First-principles data

formula & space group & functional & result \\
\hline
CrFO3Se & P-1 & r2SCAN+U shifted to the HSE06 gap & zero-frequency electronic refractive index 1.94; optical dielectric constant 3.78; refractive index at 589 nm 1.99; Δn (long-wavelength limit) 0.235; 589 nm birefringence 0.258; V_d 30 \\
Sr2Pt3ZnSi4 (strontium platinum zinc silicide) & P-4m2 & r2SCAN & Zn quadrupolar coupling constant C_Q (absolute value) 5.09 MHz; frequency of the uppermost Zn NQR line 1.53 MHz \\
NiCu3 & Pnma & r2SCAN & unscreened plasma frequency 5.26 eV; Fermi velocity v_F (rms) 5.03 ×10⁵ m/s; λ × ρ_0 9.42 ×10⁻¹⁶ Ω m²; minimum plasma frequency 5.14 eV; largest principal plasma frequency 5.35 eV; figure of merit ρλ along the optimal transport axis 8.53 ×10⁻¹⁶ Ω m² \\
Y2CrN4 (yttrium chromium nitride) & P21/m & r2SCAN & mean atomic volume 13.3 A^3/atom \\